Simulation summary

r2SCAN run on RuPt3Cu2Al2 (Fmmm) finished: mean distance from Ru to its 12 nearest neighbours = 2.732 Å
r2SCAN run on Y2Pt6Al (C2/m), (001) surface, 12.0 Å film finished: work function = 4.63 eV
SCAN run on SrLaAs2O8 (I-4), Si-on-As substitution (site 1 of 2), 1/4 substitution finished: density of states within about 0.4 eV of the Fermi level = 0.730 states/eV per atom
PBEsol run on CsFeI3 (C2/m) finished: volume = 40.5 Å³ per atom